DFT results

r2SCAN meta-GGA predicts that orthorhombic Co5Ni6Pt (Cmmm) has a resistivity–mean free path product along the worst axis of 9.51 ×10⁻¹⁶ Ω m² and a spin polarization of the current of 69 %.